Within optB86b-vdW, SrCaSb<sub>2</sub>N<sub>2</sub> in Pm (remark: doubtful: it includes the strain energy of another functional's geometry) is found to have an energy of mixing from CaSbN and SrSbN in the P21/m structure of 23.31 meV/atom.